[transition-state theory on optB88-vdW//r2SCAN+rVV10] clean W(110), tetrakis(ethylmethylamido)hafnium adsorbed on a full inhibitor layer of butanethiol (bound by BuSH → C4H9S* + ½ H2; 6.1 per nm²), less one molecule per cell,, supercell area 1.48 nm², p_gas = 10 Pa (remark: not checked against measurements; the reference layer relaxed to a lower form; with estimated vibrations): base-10 logarithm of the equilibrium fractional coverage of the intact adsorbate at 250 °C, without reactions = -8.2